First-principles data

Calculations on a substrate-free Hf$_{0.5}$Zr$_{0.5}$O$_{2}$ film with a thickness of 5 cation layers, cut parallel to the (111) plane of the polar Pca21 crystal (polar axis c, Hf and Zr in alternate planes, with 1 × (OH⁻ added on the positive face and H⁺ added on the negative face) per 45 Å² cell) with r²SCAN+rVV10 (remark: not checked against measurements) yield a mean bond length of O bound to 2 cations (at the polarization's negative face) of 2.00 Å, a mean Bader charge of O bound to 2 cations (at the polarization's negative face) of -1.27 e, a mean bond length of O bound to 3 cations (at the polarization's negative face) of 2.15 Å, a mean Bader charge of O bound to 3 cations (at the polarization's negative face) of -1.34 e, a mean bond length of O bound to 4 cations (at the polarization's negative face) of 2.18 Å and a mean Bader charge of O bound to 4 cations (at the polarization's negative face) of -1.33 e.